First-principles data

| crystal | space group | functional | result |
|---|---|---|---|
| rhombohedral ZrTaC2 | R-3m, rhombohedral | GGA-PBEsol | lattice constant a 3.208 Å; lattice constant c 15.80 Å |
| tetragonal PtCdSb3 | I4mm, tetragonal | PBE+D3(BJ) | lattice constant a 3.720 Å; lattice constant c 16.50 Å; density 9.789 g/cm³; mean distance to the nearest neighbour 2.867 Å; mean spacing of the layers 8.249 Å |